DFT results

Within MS-PBEl, a Ga-for-Sn substitution in NpIrSn [#189] (x_Ga = 16.7%) is found to have an average DOS within approximately ±0.4 eV of the Fermi level of 0.954 states/eV per atom, a spin polarisation near the Fermi level of 60.94 %, a net magnetic moment of the simulation cell (spin only) of 18.79 Bohr magnetons and a maximum local spin moment of 3.177 Bohr magnetons.
Within r2SCAN+D3(BJ)-ATM, an Y-for-Sr substitution (site 1 of 2) in Sr3Zr2RuO9 [#123] (1 out of 6) is found to have an average DOS within approximately ±0.4 eV of the Fermi level of 0.120 states/eV per atom, a spin polarisation near the Fermi level of -82.53 % and a maximum local spin moment of 1.013 Bohr magnetons.
Within r2SCAN+rVV10, a Pb-for-Al substitution in Ti2IrPtCu2Al2 [#115] (1 out of 8) is found to have an average DOS within approximately ±0.4 eV of the Fermi level of 0.459 states/eV per atom.
Hf3ZrRe8 [#156] was studied in AM05, where its average DOS within approximately ±0.4 eV of the Fermi level equals 0.881 states/eV per atom.
A neutral Ag vacancy in Au2Ag [Cmcm] (36-atom cell) was studied in HSE12, where its average DOS within approximately ±0.4 eV of the Fermi level equals 0.217 states/eV per atom.
The neutral C vacancy (next to 3 Ta and 3 Ti) in VTiTaC3 [#156] (24 atoms/cell) was studied in r2SCAN, where its average DOS within approximately ±0.4 eV of the Fermi level equals 0.386 states/eV per atom.
Within r2SCAN, Fe8Pt7Sb [#12] (far configuration) is found to have an average DOS within approximately ±0.4 eV of the Fermi level of 0.533 states/eV per atom, a spin polarisation near the Fermi level of -54.59 %, a net magnetic moment of the simulation cell (spin only) of 53.7 Bohr magnetons, a maximum local spin moment of 3.241 Bohr magnetons and a pair interaction energy (negative = attractive) of 0.065 eV.
Within r2SCAN+rVV10, an Ag-for-Ta substitution in TaS2 [#166] (1 out of 8) is found to have an average DOS within approximately ±0.4 eV of the Fermi level of 0.448 states/eV per atom.
An In-for-Co substitution in TaCo2 [#227] (1 out of 16) was studied in HSEsol (remark: doubtful: the cell isn't fully relaxed), where its average DOS within approximately ±0.4 eV of the Fermi level equals 0.521 states/eV per atom, its spin polarisation near the Fermi level equals 10.23 %, its net magnetic moment of the simulation cell (spin only) equals 35.04 Bohr magnetons and its maximum local spin moment equals 2.254 Bohr magnetons.
Within LDA, YNi2B2C [I4/mmm] is found to have an average DOS within approximately ±0.4 eV of the Fermi level of 0.420 states/eV per atom.
Sc5In4Ga [#123] was studied in r2SCAN, where its average DOS within approximately ±0.4 eV of the Fermi level equals 0.781 states/eV per atom.
RhPt2Zn4 [#139] was studied in LDA, where its average DOS within approximately ±0.4 eV of the Fermi level equals 0.275 states/eV per atom.
Within HSE06, a Pb-for-Ga substitution (site 1 of 3) in Sr2PtPd3Ga4 [#115] (1 out of 16) is found to have an average DOS within approximately ±0.4 eV of the Fermi level of 0.405 states/eV per atom.
Within HSE06, Sc4CuAg5 [#65] is found to have an average DOS within approximately ±0.4 eV of the Fermi level of 0.501 states/eV per atom and an energy relative to the composition-weighted average of Sc2Ag3 and Sc2Cu3 in their I4/mmm forms of 14.32 meV per atom.
A neutral native Li interstitial in LiBa3Ru2O9 [#164] (30 atoms/cell) was studied in r2SCAN, where its average DOS within approximately ±0.4 eV of the Fermi level equals 0.577 states/eV per atom.
A Hf-for-Sc substitution (6-fold site) in Sc2Ir [#227] (1 out of 16) was studied in LDA, where its average DOS within approximately ±0.4 eV of the Fermi level equals 0.810 states/eV per atom.
Within r2SCAN, TiNb2Mo4Al [#166] is found to have an average DOS within approximately ±0.4 eV of the Fermi level of 0.930 states/eV per atom.
Within PBEsol, a neutral W-on-Si antisite defect (site 1 of 2) in W2TiSi2C5 [#160] (40 atoms/cell) is found to have an average DOS within approximately ±0.4 eV of the Fermi level of 0.397 states/eV per atom.
A Si-for-Ga substitution in Sr3TaGa2O9 [#164] (1 out of 4) was studied in r2SCAN, where its average DOS within approximately ±0.4 eV of the Fermi level equals 0.318 states/eV per atom.
Within OFR2, the neutral Se vacancy (site 2 of 3) in Hf2Se3Te [#12] (24 atoms/cell) is found to have an average DOS within approximately ±0.4 eV of the Fermi level of 0.332 states/eV per atom.
Within optPBE-vdW, the neutral Ba vacancy in BaInO3 [#221] (35 atoms/cell) is found to have an average DOS within approximately ±0.4 eV of the Fermi level of 1.073 states/eV per atom.
Within r2SCAN, a Bi-for-Sb substitution in InAlPSb [#156] (x_Bi = 5.56%) is found to have an average DOS within approximately ±0.4 eV of the Fermi level of 0.067 states/eV per atom.
An Au-for-Zn substitution (8-fold site) in Ca4Zn3Sn [#166] (1 out of 12) was studied in HSE06, where its average DOS within approximately ±0.4 eV of the Fermi level equals 0.513 states/eV per atom.
Within PBEsol, the neutral Co vacancy (next to 4 Al and 4 Hf) in HfCo3Al2 [#164] (36 atoms/cell) is found to have an average DOS within approximately ±0.4 eV of the Fermi level of 0.560 states/eV per atom, a spin polarisation near the Fermi level of 13.37 %, a net magnetic moment of the simulation cell (spin only) of 2.98 Bohr magnetons and a maximum local spin moment of 0.424 Bohr magnetons.
Within PBEsol, Pb substituting for Ga in Pd4Ga3Ge [R3] (1 in 12) is found to have an average DOS within approximately ±0.4 eV of the Fermi level of 0.265 states/eV per atom.
Within r2SCAN, NiAu4Cu2 [#139] is found to have an average DOS within approximately ±0.4 eV of the Fermi level of 0.429 states/eV per atom.
Within vdW-DF-cx, a Pb-for-Al substitution (site 3 of 4) in Al4Hf2ZrC6 [#160] (1 out of 16) is found to have an average DOS within approximately ±0.4 eV of the Fermi level of 0.129 states/eV per atom.
Within r2SCAN, the neutral Al vacancy (site 2 of 3) in La2Au3Al4Ge [#115] (30 atoms/cell) is found to have an average DOS within approximately ±0.4 eV of the Fermi level of 0.440 states/eV per atom.
Within PBEsol, W4Ta3Mo9 [#221] is found to have an average DOS within approximately ±0.4 eV of the Fermi level of 0.449 states/eV per atom and an energy relative to the composition-weighted average of WMo3 and WTa3 in their Fm-3m forms of -95.80 meV per atom.
A Cd-for-Pd substitution in SrPdIn [#62] (1 out of 8) was studied in SOGGA11, where its average DOS within approximately ±0.4 eV of the Fermi level equals 0.511 states/eV per atom.
A neutral native Rh interstitial in YRh2As2 [#129] (30 atoms/cell) was studied in HSE06, where its average DOS within approximately ±0.4 eV of the Fermi level equals 0.399 states/eV per atom.
Pt substituting for Pd in Y2RhPd [P4/mmm] (1 in 8) was studied in r2SCAN+rVV10, where its average DOS within approximately ±0.4 eV of the Fermi level equals 0.522 states/eV per atom.